Formula; System; Method; Remark; Result
amorphous HfO₂ with 6.7 OH/nm²; reaction OH* + BuSH → SBu* + H2O (BuSH = butanethiol), 1.19 nm² surface unit cell, gas-phase pressure of 10 Pa; transition-state theory on HSE06-D3(BJ)//r²SCAN+rVV10; "not checked against measurements; one patch of a glass that a learned potential made"; "E_a for desorption of the gaseous product (Arrhenius, 250 °C) 0.75 eV; log10(k_des/s⁻¹) of the gaseous product at 250 °C 9.2"
amorphous Si₃N₄ with 4.3×10¹⁴ cm⁻² NH₂ and 4.3×10¹⁴ cm⁻² NH; "reaction Ru(tmm)(CO)3 → Ru(tmm)(CO)2* + CO (Ru(tmm)(CO)3 = tricarbonyl(trimethylenemethane)ruthenium) at a full inhibitor layer of 1,2-ethanedithiol (bound by ethanedithiol + NH2* → C2H5S2* + NH3; 3.4 per nm²), less one molecule per cell,, cell footprint 1.16 nm²"; HSE06-D3(BJ)//r²SCAN+rVV10; "not checked against measurements; its edge-sharing tetrahedra may be unusually reactive; one patch of a glass that a learned potential made; the reference layer relaxed to a lower form; the slab has a lower form"; "ΔE_rxn (separated reactants → adsorbed products) 0.50 eV; ΔE_r for non-interacting reactants going to non-interacting products 0.71 eV"
methylated amorphous SiO₂ with 2.8 Si-CH₃/nm² and 1.4 OH/nm² (model of SiOCH); "reaction O-[C3H9Si]* + Mn(iPr-amd)2 → O-Mn(iPr-amd)* + [C3H9Si]iPr-amd (Mn(iPr-amd)2 = bis(N,N'-diisopropylacetamidinato)manganese) at a full inhibitor layer of (dimethylamino)trimethylsilane (bound by SiMe3(NMe2) + H* → SiC3H9* + C2H7N; 0.7 per nm²), cell footprint 1.45 nm²"; ωB97M-V//r²SCAN+rVV10; "not checked against measurements; one patch of a glass that a learned potential made; the slab may have a lower form"; "transition-state energy referenced to the reactants at infinite separation 0.84 eV; activation energy E_a referenced to the adsorbed state 1.97 eV; ΔE_rxn (separated reactants → adsorbed products) -0.52 eV; ΔE_r for non-interacting reactants going to non-interacting products 1.09 eV"
pristine Ru(0001); "reaction Ru(tmm)(CO)3 → Ru(tmm)(CO)2* + CO* (Ru(tmm)(CO)3 = tricarbonyl(trimethylenemethane)ruthenium) at a full inhibitor layer of acetone (bound by acetone → C3H5O* + ½ H2; 4.4 per nm²), 1.57 nm² surface unit cell, gas-phase pressure of 10 Pa"; transition-state theory on r²SCAN+rVV10; "not checked against measurements; from a constrained structure, not a true saddle; the inhibitors move aside, over an unknown barrier; the top may be a constrained point on the way into the layer; with estimated vibrations"; "E_a(from adsorbed state, 250 °C) in the Arrhenius rate law 0.38 eV; base-10 logarithm of the Arrhenius A factor for reaction from the adsorbed precursor state in s⁻¹ at 250 °C 12.8; log10[k(250 °C)/s⁻¹] for the adsorbed precursor state reacting 9.2; log10 of the reverse rate constant in s⁻¹ at 250 °C -6.3; log10 of the probability of reaction per gas-surface collision at 250 °C -2.5"
pristine TiN(100); "reaction Y(MeCp)3 → C18H20Y* + H* (by C-H scission, on the surface's metal atoms; Y(MeCp)3 = tris(methylcyclopentadienyl)yttrium) at a full inhibitor layer of butanethiol (bound by BuSH → C4H9S* + ½ H2; 5.6 per nm²), 1.78 nm² surface unit cell, gas-phase pressure of 10 Pa"; transition-state theory on optB88-vdW//r²SCAN+rVV10; "not checked against measurements; from a constrained structure, not a true saddle; its electronic state is in doubt; the final products' energy is unknown; the inhibitors move aside, over an unknown barrier; the reference layer relaxed to a lower form; with estimated vibrations"; "log10 of the net turnover frequency in s⁻¹ at 150 °C, neglecting competing reactions -55.9; log10 of the net turnover frequency in s⁻¹ at 250 °C, neglecting competing reactions -45.5; log10 of the net turnover frequency in s⁻¹ at 350 °C, neglecting competing reactions -38.3"
Co native oxide surface model: wurtzite CoO(0001), 5.7 OH/nm², all bridging; "tricarbonyl(trimethylenemethane)ruthenium adsorbed on a full inhibitor layer of butylphosphonic acid (bound by BuPO3H2 → PC4H10O3* + H*; 2.8 per nm²), cell footprint 1.40 nm²"; r²SCAN+rVV10; -; "closest H···H contact between the adsorbed molecule and the inhibitor layer 2.17 angstrom; height of the precursor Ru atom above the topmost heavy atom of the undisturbed layer -0.6 angstrom; total Bader charge of the adsorbed molecule 0.00 e"
bare amorphous Al2O3; tetrakis(tert-butoxo)hafnium adsorbed, 1.11 nm² cell, gas at 10 Pa; transition-state theory on rev-vdW-DF2//r²SCAN+rVV10; "this method missed its lab check on desorption; crowded by its periodic images; one patch of a glass that a learned potential made"; log10 of the equilibrium fractional coverage by the intact molecule at 250 °C, ignoring reactions 0.0
pristine Mo(110); "reaction C5H13O2Si* + H2 → C5H14O2Si + H* at a full inhibitor layer of trimethoxy(propyl)silane (bound by Si(nPr)(OMe)3 → SiC5H13O2* + CH2O* + ½ H2; 2.0 per nm²), cell footprint 1.54 nm²"; optB88-vdW//r²SCAN+rVV10; r2SCAN+rVV10 missed its lab check on layers' densities and losses; "ΔE_rxn (separated reactants → adsorbed products) -0.34 eV; ΔE_r for non-interacting reactants going to non-interacting products 1.25 eV; desorption energy of the gaseous by-product 1.59 eV"
Cu(100), with half a layer of Cl in fourfold hollows (c(2×2)); "reaction Ru(tmm)(CO)3 → Ru(tmm)(CO)2* + CO* (and then CO leaves to the gas; Ru(tmm)(CO)3 = tricarbonyl(trimethylenemethane)ruthenium), 1.01 nm² cell, gas at 10 Pa"; transition-state theory on optB88-vdW//r²SCAN+rVV10; "r2SCAN+rVV10 missed its lab check on sticking probabilities; a higher saddle may lie on the way"; "E_a(from adsorbed state, 250 °C) in the Arrhenius rate law 1.78 eV; log10[k(250 °C)/s⁻¹] for the adsorbed precursor state reacting -4.0; log10 of the reverse rate constant in s⁻¹ at 250 °C 6.1; log10 of the probability of reaction per gas-surface collision at 250 °C -16.6"
pristine W(110); "reaction MoCl5 → MoCl4* + Cl* at a full inhibitor layer of butanal (bound by butanal → C4H7O* + ½ H2; 4.0 per nm²), less one molecule per cell,, cell footprint 1.48 nm²"; r²SCAN+rVV10; "not checked against measurements; other bonds change too; the inhibitors move aside, over an unknown barrier"; "transition-state energy referenced to the reactants at infinite separation -3.88 eV; activation energy E_a referenced to the adsorbed state 0.78 eV; transition-state energy difference between the inhibited and uninhibited surfaces (inhibited − uninhibited, each at its best site) 2.88 eV; ΔE_rxn (separated reactants → adsorbed products) -3.86 eV"
NH₂/H-terminated Si(100)-(2×1) (one of each per dimer, all NH₂ on the same side of the dimer row); "reaction [C4H9S]* + Ru(tmm)(CO)3 → [C4H9S]Ru(tmm)(CO)2* + CO (Ru(tmm)(CO)3 = tricarbonyl(trimethylenemethane)ruthenium) at a full inhibitor layer of butanethiol (bound by BuSH + NH2* → C4H9S* + NH3; 3.4 per nm²), 1.18 nm² surface unit cell, gas-phase pressure of 10 Pa"; transition-state theory on rev-vdW-DF2//r²SCAN+rVV10; "not checked against measurements; a spectator ligand has slipped on or left its metal; an unconfirmed saddle; with estimated vibrations"; "log10 of the net turnover frequency in s⁻¹ at 150 °C, neglecting competing reactions -21.4; log10 of the net turnover frequency in s⁻¹ at 250 °C, neglecting competing reactions -17.3; log10 of the net turnover frequency in s⁻¹ at 350 °C, neglecting competing reactions -14.5"
bare Pt(111); "reaction C4H10O3P* → C4H9O3P + H* at a full inhibitor layer of butylphosphonic acid (bound by BuPO3H2 → PC4H10O3* + ½ H2; 4.8 per nm²), 1.67 nm² cell"; rev-vdW-DF2//r²SCAN+rVV10; "r2SCAN+rVV10 missed its lab check on layers' densities and losses; other bonds change too; the reference surface relaxed to a lower form"; "overall reaction energy to the desorbed, non-interacting products 2.91 eV; desorption energy of the gaseous by-product 2.35 eV"